[r2SCAN with HSE06 band edges] orthorhombic silicon carbodiimide nitride (Si2CN4) (Aea2), Mo_Si defect, each chemical potential set to the energy per atom of the pure element (remark: not checked against measurements): defect formation energy with E_F halfway between the VBM and CBM = 4.10 eV, most stable charge state with the Fermi level at midgap = 0.00 e
[rev-vdW-DF2 with HSE06 band edges] GaAlSb2 (P-4m2), Cu on Ga's site, an ordered alloy, with the pure elements as reservoirs (remark: not checked against measurements): defect formation energy with E_F halfway between the VBM and CBM = 1.23 eV, most stable charge state with the Fermi level at midgap = -2 e
[r2SCAN+rVV10 with HSE06 band edges] monoclinic BiSbTe3 (P2/m), In_Bi defect, chemically ordered alloy, elemental reservoirs (Δμ_i = 0 for all species) (remark: an unsure finite-size correction; not checked against measurements): defect formation energy with E_F halfway between the VBM and CBM = -0.24 eV, most stable charge state with the Fermi level at midgap = 0.00 e
[r2SCAN+rVV10 with HSE06 band edges] triclinic ordered GeSe0.25S0.75 (P-1), Al_i defect, chemically ordered alloy, elemental reservoirs (Δμ_i = 0 for all species) (remark: a lower state may be missing; not checked against measurements): defect formation energy with E_F halfway between the VBM and CBM = 0.57 eV, most stable charge state with the Fermi level at midgap = 1 e
[HSE06] ferroelectric lithium niobate (R3c), Er_Li defect, each chemical potential set to the energy per atom of the pure element (remark: the guest's 4f shell is frozen; not checked against measurements): defect formation energy with E_F halfway between the VBM and CBM = -4.65 eV, most stable charge state with the Fermi level at midgap = 2 e, E_f(q = +2, E_F = E_VBM) = -9.78 eV, E_f(q = +1, E_F = E_VBM) = -5.28 eV
[HSE06] rhombohedral antimony telluride (R-3m), K_Sb defect, each chemical potential set to the energy per atom of the pure element (remark: an unsure finite-size correction; not checked against measurements): defect formation energy with E_F halfway between the VBM and CBM = -1.48 eV, most stable charge state with the Fermi level at midgap = -2 e, E_f(q = -2, E_F = E_VBM) = -1.01 eV
[rev-vdW-DF2 with HSE06 band edges] tetragonal ordered In0.5Al0.5P (P-4m2), Se_P defect, each chemical potential set to the energy per atom of the pure element (remark: not checked against measurements): defect formation energy with E_F halfway between the VBM and CBM = -0.16 eV, most stable charge state with the Fermi level at midgap = 1 e
[HSE06] α-molybdenum ditelluride, Pt_i defect, each chemical potential set to the energy per atom of the pure element (remark: a lower state may be missing; a hybrid suits this metal reservoir poorly; not checked against measurements): defect formation energy with E_F halfway between the VBM and CBM = 0.82 eV, most stable charge state with the Fermi level at midgap = 0.00 e, E_f(q = 0, E_F = E_VBM) = 0.82 eV
[HSE06] orthorhombic antimony trisulfide, Ca_Sb defect, at the 4c position, 6 × S at ⟨d⟩ = 2.84 Å, Δμ = 0 for every species exchanged, relative to its elemental phase (remark: a lower state may be missing; not checked against measurements): defect formation energy with E_F halfway between the VBM and CBM = -3.88 eV, most stable charge state with the Fermi level at midgap = -1 e, E_f(q = +1, E_F = E_VBM) = -4.03 eV, E_f(q = -1, E_F = E_VBM) = -2.96 eV
[rev-vdW-DF2 with HSE06 band edges] MgZnSe2 (P-4m2), Ca on Mg's site, an ordered alloy, with the pure elements as reservoirs (remark: not checked against measurements): defect formation energy with E_F halfway between the VBM and CBM = -0.48 eV, most stable charge state with the Fermi level at midgap = 0.00 e
[r2SCAN with HSE06 band edges] zinc-blende boron phosphide, Li_B defect, each chemical potential set to the energy per atom of the pure element (remark: not checked against measurements): defect formation energy with E_F halfway between the VBM and CBM = 3.83 eV, most stable charge state with the Fermi level at midgap = -1 e
[r2SCAN+rVV10 with HSE06 band edges] In3AlAs4 (P-43m), Sr on Al's site, an ordered alloy, with the pure elements as reservoirs (remark: not converged with the cell's size; not checked against measurements): defect formation energy with E_F halfway between the VBM and CBM = 0.66 eV, most stable charge state with the Fermi level at midgap = -1 e
[r2SCAN with HSE06 band edges] rhombohedral barium titanate, Nb_Ba defect, each chemical potential set to the energy per atom of the pure element (remark: not checked against measurements): defect formation energy with E_F halfway between the VBM and CBM = 1.38 eV, most stable charge state with the Fermi level at midgap = 3 e
[r2SCAN+rVV10 with HSE06 band edges] cadmium telluride (CdTe), Si_Cd defect, each chemical potential set to the energy per atom of the pure element (remark: not checked against measurements): defect formation energy with E_F halfway between the VBM and CBM = 2.22 eV, most stable charge state with the Fermi level at midgap = 2 e
[HSE06] aluminum antimonide (AlSb), Nb_Al defect, each chemical potential set to the energy per atom of the pure element (remark: a hybrid suits this metal reservoir poorly; not checked against measurements): defect formation energy with E_F halfway between the VBM and CBM = 2.20 eV, most stable charge state with the Fermi level at midgap = 0.00 e, E_f(q = +1, E_F = E_VBM) = 2.13 eV, E_f(q = 0, E_F = E_VBM) = 2.20 eV, E_f(q = -1, E_F = E_VBM) = 3.61 eV, E_f(q = -2, E_F = E_VBM) = 5.28 eV
[r2SCAN+rVV10 with HSE06 band edges] α-GeSe (Pnma), Be on Ge's site, with the pure elements as reservoirs (remark: not checked against measurements): defect formation energy with E_F halfway between the VBM and CBM = -0.58 eV, most stable charge state with the Fermi level at midgap = 0.00 e
[rev-vdW-DF2 with HSE06 band edges] zinc selenide (ZnSe), Mn_Zn defect, each chemical potential set to the energy per atom of the pure element (remark: not checked against measurements): defect formation energy with E_F halfway between the VBM and CBM = 0.59 eV, most stable charge state with the Fermi level at midgap = 0.00 e
[rev-vdW-DF2 with HSE06 band edges] zinc-blende GaSb (F-43m), Br on Sb's site, with the pure elements as reservoirs (remark: an unsure finite-size correction; not checked against measurements): defect formation energy with E_F halfway between the VBM and CBM = 0.91 eV, most stable charge state with the Fermi level at midgap = 1 e
[r2SCAN with HSE06 band edges] zinc-blende GaP (F-43m), Be on Ga's site, with the pure elements as reservoirs (remark: not checked against measurements): defect formation energy with E_F halfway between the VBM and CBM = 0.15 eV, most stable charge state with the Fermi level at midgap = -1 e
[HSE06] orthorhombic antimony selenide (Pnma), Pb_Sb defect, at the 4c position, 6 × Se at ⟨d⟩ = 2.95 Å, Δμ = 0 for every species exchanged, relative to its elemental phase (remark: not checked against measurements): defect formation energy with E_F halfway between the VBM and CBM = -0.48 eV, most stable charge state with the Fermi level at midgap = -1 e, E_f(q = +1, E_F = E_VBM) = -0.39 eV, E_f(q = -1, E_F = E_VBM) = 0.24 eV
[rev-vdW-DF2 with HSE06 band edges] tetragonal ordered AlSb0.5As0.5 (P-4m2), Ag_i defect, chemically ordered alloy, elemental reservoirs (Δμ_i = 0 for all species) (remark: a lower state may be missing; not checked against measurements): defect formation energy with E_F halfway between the VBM and CBM = 1.21 eV, most stable charge state with the Fermi level at midgap = 1 e
[HSE06] monoclinic ordered Sc0.125Al0.875N (Cm), Re_Al defect, alloy with ordered site occupancy, 2a crystallographic site with 4 adjacent nitrogen atoms, 1.91 Å away on average, μ_i set to the energy per atom of each pure element (remark: a hybrid suits this metal reservoir poorly; not checked against measurements): defect formation energy with E_F halfway between the VBM and CBM = 5.71 eV, most stable charge state with the Fermi level at midgap = 1 e, E_f(q = +4, E_F = E_VBM) = -0.42 eV, E_f(q = +3, E_F = E_VBM) = -0.20 eV, E_f(q = +2, E_F = E_VBM) = 0.74 eV, E_f(q = +1, E_F = E_VBM) = 3.03 eV
[rev-vdW-DF2 with HSE06 band edges] YAG (YAG) (Ia-3d), Au_i defect, each chemical potential set to the energy per atom of the pure element (remark: a lower state may be missing; not checked against measurements): defect formation energy with E_F halfway between the VBM and CBM = 6.46 eV, most stable charge state with the Fermi level at midgap = 1 e
[rev-vdW-DF2 with HSE06 band edges] cubic ordered AlSb0.125As0.875 (F-43m), Ga_Al defect, site 16e of an ordered alloy, neighbours 3×As and 1×Sb, ⟨d⟩ = 2.49 Å, all Δμ = 0 (elemental references) (remark: not checked against measurements): defect formation energy with E_F halfway between the VBM and CBM = 0.32 eV, most stable charge state with the Fermi level at midgap = 0.00 e